r²SCAN run on (311) cubic cobalt disilicide surface in Fm-3m, fluorite-type structure, 16.0 Å slab, relaxed in the 1×1 cell, cut between atomic planes 0.40 Å apart, with Co outermost on one side and Si on the other, on the side cut with Co outermost, for the outermost Si atom (remark: may be of another magnetic state; r2SCAN probably overstates the clean faces' magnetism) finished: outward displacement from the bulk site = 0.03 Å, lateral displacement from the bulk site = 0.16 Å, Bader charge = 0.38 e, shortest Si-Co distance = 2.278 Å
HISS run on N dangling bond (backed by two Si) near the interface of nitrided SiO2 on Si0.75Ge0.25(110) strained to Si, 0.2 Å into the Si0.75Ge0.25 from interface 2, Fermi level at the VBM of Si0.75Ge0.25, against H2 molecules (remark: one site in one model; the defect moves or rebonds away from this site; not checked against measurements) finished: formation energy from the H-passivated site (charge +1) = 0.83 eV, formation energy from the H-passivated site (charge 0) = 1.25 eV